Within TASK, BaSrGe₂Se₄ [P2/m] (on the lattice of BaSrSn2Se4) is found to have a conduction-band effective mass of 0.30 m₀.